Simulation summary

Q: What does EAM (force field) give for Al2Mo4WTa (space group #166) (remark: without LO-TO splitting)?
A: The ω_max(Γ) is 271 cm-1.

Task: estimate the PBEsol result for Al4PAsSb2 (space group #8) (remark: without LO-TO splitting).
Answer: ω_max(Γ) 404 cm-1

Task: estimate the SevenNet-0 (machine-learned potential) result for GaCoGe (space group #129) (remark: without LO-TO splitting).
Answer: ω_max(Γ) 245 cm-1

Q: What does SevenNet-l3i5 (machine-learned potential) give for BaCaPt2Ga2 (space group P-3m1) (remark: without LO-TO splitting)?
A: The ω_max(Γ) is 177 cm-1.